With r2SCAN+rVV10, we obtain for tetragonal PbPdHf [P4/nmm, No. 129] a net magnetic moment μ of 0.00 μ_B/atom.

With r2SCAN, we obtain for orthorhombic Hg2GeO4 [Fddd, No. 70] a net magnetic moment μ of 0.00 μ_B/atom.

Calculations on PrNi2Sb2 [P4/nmm] with r2SCAN (remark: 4f moments left out) yield a net magnetic moment μ of 0.00 μ_B/atom.

Calculations on α-GaLiO2 with r2SCAN+rVV10 yield a net magnetic moment μ of 0.00 μ_B/atom.

With r2SCAN, we obtain for orthorhombic TlFe2Er2 [Cmmm, No. 65] (remark: 4f moments left out) a net magnetic moment μ of 0.79 μ_B/atom.

With r2SCAN, we obtain for trigonal BeZnS2 [P3m1, No. 156] a net magnetic moment μ of 0.00 μ_B/atom.

Calculations on hexagonal GaCu [P6/mmm, No. 191] with r2SCAN yield a net magnetic moment μ of 0.00 μ_B/atom.

Calculations on spinel Al2MgS4 with r2SCAN yield a net magnetic moment μ of 0.00 μ_B/atom.